Calculated properties

[PBE] Nb2O5 (space group Pmmn), +1.2% biaxial strain in the (001) plane: largest O–ligand distance in the first coordination shell = 2.248 Å, ε_⊥ (normal to the (001) plane) = -0.695 %
[PBE] RuSr2O2S2 (space group Imm2), +1% uniaxial strain parallel to [001]: largest O–ligand distance in the first coordination shell = 2.012 Å, average strain perpendicular to the loading direction = -0.220 %
[PBE] SnGeO4 (space group Pmn21): largest O–ligand distance in the first coordination shell = 2.108 Å
[r2SCAN+D3(BJ)] Sn7ZnO8 (tin zinc oxide) (space group Pmm2), -1% (001) biaxial strain: largest O–ligand distance in the first coordination shell = 2.237 Å, ε_⊥ (normal to the (001) plane) = 0.512 %
[PBE] aluminium tantalate (space group C2/m), +0.75% (001) biaxial strain: largest O–ligand distance in the first coordination shell = 2.174 Å, ε_⊥ (normal to the (001) plane) = -0.433 %
[PBE] CdZnO2 (cadmium zinc oxide) (space group Pmc21), +1% uniaxial strain parallel to [001]: largest O–ligand distance in the first coordination shell = 2.245 Å, average strain perpendicular to the loading direction = -0.347 %
[PBE] HfZrTi2O8 (hafnium zirconium titanium oxide) (space group Pmmm), -1% (001) biaxial strain: largest O–ligand distance in the first coordination shell = 2.103 Å, ε_⊥ (normal to the (001) plane) = 0.382 %
[PBE] ScTaO4 (space group P21), -0.5% uniaxial strain along [100]: largest O–ligand distance in the first coordination shell = 2.242 Å, average strain perpendicular to the loading direction = 0.134 %
[r²SCAN] ZrGeSi2O8 (space group C2/m), pressure: 6 GPa: largest O–ligand distance in the first coordination shell = 2.033 Å, volume change = -2.122 %
[LDA] SnSi2O6 (space group C222), +1% uniaxial strain parallel to [010]: largest O–ligand distance in the first coordination shell = 1.605 Å, average strain perpendicular to the loading direction = -0.321 %
[PBEsol] La3Y3TaNbO14 (space group P1), +0.8% biaxial strain in the (001) plane: largest O–ligand distance in the first coordination shell = 2.456 Å, ε_⊥ (normal to the (001) plane) = -0.450 %
[PBEsol] ZnMgSiO4 (space group Imma), +1.2% uniaxial strain parallel to [001]: largest O–ligand distance in the first coordination shell = 1.675 Å, average strain perpendicular to the loading direction = -0.364 %
[PBEsol] WTi3O8 (space group C222): largest O–ligand distance in the first coordination shell = 2.014 Å
[PBE] NbZr2O6 (space group Immm), -0.8% biaxial strain in the (001) plane: largest O–ligand distance in the first coordination shell = 2.570 Å, ε_⊥ (normal to the (001) plane) = 0.786 %
[PBE] Li2Cs2SiO4 (space group P-1), -3.6% (100) biaxial strain: largest O–ligand distance in the first coordination shell = 1.688 Å, ε_⊥ (normal to the (100) plane) = 2.467 %
[PBE] Al2SnO5 (aluminum tin oxide) (space group P-1): largest O–ligand distance in the first coordination shell = 2.009 Å
[PBE] InCu7O4 (space group C2/m), +2.4% biaxial strain in the (001) plane: largest O–ligand distance in the first coordination shell = 1.896 Å
[PBE] Ca2WMoO8 (calcium tungsten molybdenum oxide) (space group C2), -1% (010) biaxial strain: largest O–ligand distance in the first coordination shell = 1.927 Å, ε_⊥ (normal to the (010) plane) = 1.540 %
[PBEsol] TiHfO4 (space group Cmmm): largest O–ligand distance in the first coordination shell = 2.089 Å
[PBEsol] SnGeSi2O8 (space group Imm2): largest O–ligand distance in the first coordination shell = 2.011 Å
[PBE] WGe2SiO8 (space group Immm), +1.2% biaxial strain in the (001) plane: largest O–ligand distance in the first coordination shell = 2.034 Å, ε_⊥ (normal to the (001) plane) = -0.375 %
[PBE] MgZn3O4 (magnesium zinc oxide) (space group Amm2), +0.75% uniaxial strain parallel to [001]: largest O–ligand distance in the first coordination shell = 2.050 Å, average strain perpendicular to the loading direction = -0.210 %
[PBE] polar orthorhombic zirconium dioxide: largest O–ligand distance in the first coordination shell = 2.298 Å
[r2SCAN+D3(BJ)] ruthenium(VIII) oxide (space group C2/c), pressure: 8 GPa: largest O–ligand distance in the first coordination shell = 1.684 Å, volume change = -19.76 %